Simulation summary

Formula  Symmetry  Functional  Result
PtPd$_2$Sr$_4$  R$\bar{3}$m, rhombohedral  r2SCAN  main component V$_{zz}$ of the EFG tensor at Pd -0.58 ×10²¹ V/m²; Pd-site field-gradient asymmetry parameter 0.00; size of the Pd NMR quadrupolar coupling C$_Q$ 9.20 MHz; highest-frequency Pd NQR line 2.76 MHz
PuNiK$_2$O$_6$  I4/mmm, tetragonal  r²SCAN+U  shortest Ni–O bond length 1.90 Å; shortest Pu–O bond length 1.90 Å; shortest K–O bond length 2.80 Å
Mo$_2$BaRb$_2$O$_8$  R$\bar{3}$m, rhombohedral  r2SCAN  main component V$_{zz}$ of the EFG tensor at Rb -5.81 ×10²¹ V/m²; Rb-site field-gradient asymmetry parameter 0.00; size of the Rb NMR quadrupolar coupling C$_Q$ 18.8 MHz; highest-frequency Rb NQR line 9.38 MHz; main component V$_{zz}$ of the EFG tensor at Ba -20.0 ×10²¹ V/m²; Ba-site field-gradient asymmetry parameter 0.00
trigonal dititanium carbide  R$\bar{3}$m, rhombohedral  r2SCAN  K$_0$ 143 GPa
Cu$_3$PbTeO$_7$  Pnma, orthorhombic  HSE06  magnitude of the largest Cu magnetic moment within atomic spheres 0.74 Bohr magnetons; magnitude of the largest O magnetic moment within atomic spheres 0.13 Bohr magnetons
TiUI$_6$  C2/m, monoclinic  r²SCAN+U+rVV10  K$_0$ 12 GPa
Fe$_6$Ge$_2$N  P4/mmm, tetragonal  r2SCAN  Bader partial charge averaged over Fe sites 0.41 e; Bader partial charge averaged over Ge sites -0.47 e; Bader partial charge averaged over N sites -1.51 e
SnAu$_2$AgTe$_4$  I$\bar{4}$2m, tetragonal  r²SCAN+rVV10  Drude plasma energy ħΩ_p 3.05 eV; rms Fermi velocity ⟨v_F²⟩^(1/2) 5.02 ×10⁵ m/s; product of resistivity and mean free path 29.0 ×10⁻¹⁶ Ω m²; minimum plasma frequency 2.92 eV; plasma frequency along the direction where it is highest 3.12 eV; figure of merit ρλ along the optimal transport axis 27.9 ×10⁻¹⁶ Ω m²
C$_{16}$H$_{10}$N$_4$  C2, monoclinic  HSE06  theoretical band gap 3.13 eV
Ca2Pt3InGa4  P-4m2  r2SCAN  N(E$_F$) 0.44 per eV per atom
VAg2Au8  P-1  r2SCAN  shortest Au–Au bond length 2.79 Å; shortest V–Au bond length 2.82 Å; shortest Ag–Au bond length 2.86 Å
C15H17NO5S2  P21  r²SCAN+rVV10  m$_h$ at 2° to [100] 27 m_e; hole effective mass along b 46 m_e
InPd$_2$Y$_2$  P4/mbm, tetragonal  r2SCAN  energy width ΔE of the hyperbolic window 0.00 eV; average interband ε₂ between 800 and 2500 nm 40
ordered Cs$_{1.5}$K$_{0.5}$NaAs  P3m1, trigonal  r²SCAN+rVV10  theoretical minimum direct energy gap 0.68 eV
Zn$_4$Ag$_5$Cu$_2$  C2/m, monoclinic  r2SCAN  n(Cu 3d) per atom summed over filled states 9.8; centre of gravity of the occupied Cu 3d states with respect to the Fermi energy -2.96 eV; n(Ag 4d) per atom summed over filled states 9.9; centre of gravity of the occupied Ag 4d states with respect to the Fermi energy -5.07 eV; n(Zn 3d) per atom summed over filled states 10; centre of gravity of the occupied Zn 3d states with respect to the Fermi energy -7.78 eV
AuNaTe  P6$_3$/mmc, hexagonal  r²SCAN+rVV10  density of states at the Fermi level with spin-orbit coupling 0.03 per eV per atom